{"formula": "triclinic C₂Ge₅Si₅", "sg": "P1, #1", "case": "neutral Li interstitial defect (Liᵢ), 48-atom cell, chemical potentials of the pure elements", "xc": "r2SCAN meta-GGA", "remark": "doubtful: a reported test of magnetic order or of stability may not show what is said of it", "E_f [eV]": -0.74}
{"formula": "Sc4Al3N7", "sg": "Cm", "case": "neutral Al vacancy (site 3 of 3), 42-atom cell, from the pure elements", "xc": "DFT (PBEsol)", "remark": "doubtful", "E_f [eV]": 7.43}
{"formula": "tetragonal calcium bismuth arsenide Ca₂BiAs", "sg": "P4/mmm, #123", "case": "neutral Bi on the As site (Bi_As), 32-atom cell, chemical potentials of the pure elements", "xc": "PET-MAD-S 1.6 (machine-learned potential)", "E_f [eV]": 0.80}
{"formula": "Cd3Zn3SSe5", "sg": "P3m1", "case": "neutral Se vacancy (site 2 of 5), 36-atom cell, from the pure elements", "xc": "DFT (PBEsol)", "E_f [eV]": 2.99}
{"formula": "tetragonal intermetallic MgY₂Cu₂", "sg": "P4/mbm, #127", "case": "neutral Mg on the Y site (Mg_Y), 30-atom cell, chemical potentials of the pure elements", "xc": "r2SCAN meta-GGA", "E_f [eV]": 0.67}
{"formula": "TaPtSe2Te2", "sg": "P-3m1", "case": "neutral Se vacancy, 24-atom cell, from the pure elements", "xc": "r2SCAN+rVV10", "E_f [eV]": 2.16}
{"formula": "trigonal HgSTe₂Zn₂", "sg": "P3m1, #156", "case": "neutral missing Hg atom (v_Hg), 24-atom cell, chemical potentials of the pure elements", "xc": "PBEsol+D3(BJ)", "remark": "doubtful: it includes the strain energy of another functional's geometry", "E_f [eV]": 1.00}
{"formula": "orthorhombic titanium iridium silicide Ti₃Ir₂Si₃", "sg": "Cmcm, #63", "case": "neutral Ti on the Si site (Ti_Si) (next to 2 Ir and 7 Ti), 48-atom cell, chemical potentials of the pure elements", "xc": "r2SCAN meta-GGA", "E_f [eV]": 2.04}
{"formula": "GaAlSb2", "sg": "C222", "case": "neutral H interstitial, 24-atom cell, from the pure elements", "xc": "DFT-LDA", "remark": "doubtful: it includes the strain energy of another functional's geometry", "E_f [eV]": 1.12}
{"formula": "Ti6Ta2Mo", "sg": "P-3", "case": "neutral Ta vacancy, 27-atom cell, from the pure elements", "xc": "HSE06 hybrid DFT", "remark": "doubtful: it includes the strain energy of another functional's geometry", "E_f [eV]": 1.89}
{"formula": "cubic intermetallic RhPdCuIn", "sg": "F4̄3m, #216", "case": "neutral Rh on the Cu site (Rh_Cu), 32-atom cell, chemical potentials of the pure elements", "xc": "HSE06 hybrid DFT", "remark": "doubtful: it includes the strain energy of another functional's geometry", "E_f [eV]": 1.22}
{"formula": "trigonal titanium tin sulfide TiSnS₄", "sg": "P3m1, #156", "case": "neutral interstitial S (Sᵢ), 36-atom cell, chemical potentials of the pure elements", "xc": "DFT-LDA", "remark": "doubtful: it includes the strain energy of another functional's geometry", "E_f [eV]": 0.08}
{"formula": "LiOH", "sg": "P4/nmm", "case": "neutral O vacancy, 24-atom cell, from the pure elements", "xc": "r2SCAN+D4", "E_f [eV]": 4.36}
{"formula": "tetragonal strontium iridium indium silicide Sr₂Ir₂InSi", "sg": "P4mm, #99", "case": "neutral Ir on the In site (Ir_In), 24-atom cell, chemical potentials of the pure elements", "xc": "r2SCAN meta-GGA", "E_f [eV]": 1.26}
{"formula": "Sc5Sb4Bi", "sg": "Immm", "case": "neutral Sc vacancy (site 1 of 3), 30-atom cell, from the pure elements", "xc": "HSE06 hybrid DFT", "remark": "doubtful: it includes the strain energy of another functional's geometry", "E_f [eV]": 4.10}
{"formula": "LaRhNiSnAs", "sg": "P4/nmm", "case": "neutral B interstitial, 30-atom cell, from the pure elements", "xc": "SOGGA", "remark": "doubtful: it includes the strain energy of another functional's geometry", "E_f [eV]": 1.05}